Crystal, Space group, System, Method, Remark, Result, experiment
β-cristobalite-type germanium dioxide, "I-42d, tetragonal", "biaxial ε∥ = +2%, (001) plane", WC, -, theoretical min. direct gap 3.971 eV, "unstrained GeO2 (rutile, P42/mnm): band gap 4.6 eV"
TaCrN, P4/nmm, on the lattice of ZrCrN, PBEsol, without LO-TO splitting, highest Γ-point phonon frequency 564 1/cm, -
LiRbHgTe, "F-43m, cubic", -, HSE06, -, ΔHf -0.63 eV/atom, -
La4S2TeSeH4, C2/m, +0.75% biaxial strain in the (010) plane, HSE06, -, theoretical min. direct gap 2.839 eV, -
Sn2PbSi, "C2/m, monoclinic", -, HSE06, -, theoretical bandgap 0.00 eV, -
NaAg3ZrSe4, P-43m, +1% biaxial strain in the (111) plane, PBEsol, without LO-TO splitting, highest Γ-point phonon frequency 275 1/cm, -
K6B2Sb3As, "P1, triclinic", -, r2SCANh, -, theoretical bandgap 1.87 eV, -
CoNiAu2Sn8, I4/mmm, -, AM05, -, electronic density of states near the Fermi level (within about 0.4 eV) 0.496 states/eV per atom, -
CaAl2C2, "P-3m1, trigonal", -, r2SCAN, -, me* 0.39 m_0, -
YHfInGa, "F-43m, cubic", -, SOGGA, without LO-TO splitting, highest Γ-point phonon frequency 177 1/cm, -
cubic perovskite strontium titanate, -, -, r2SCAN+D3(BJ)-ATM, -, frequency of the lowest Γ-point optical mode (negative values denote imaginary frequencies) -62.90 1/cm; ⟨ε∞⟩ 5.630; isotropically averaged refractive index n(λ → ∞) 2.373; birefringence (ne − no) 0.000, "electronic permittivity 5.2 (perovskite), refractive index 2.49 (average index); SrTiO3 (phase not stated): size of the birefringence 0.001 (single crystal, 99% 18O-substituted, ferroelectric, approximate low-temperature maximum, zero field, rotating analyzer)"
ordered AlP0.4As0.6, "I-4m2, tetragonal", "biaxial ε∥ = -1%, (110) plane", r2SCAN+D3(BJ)-ATM, -, theoretical bandgap 1.69 eV, -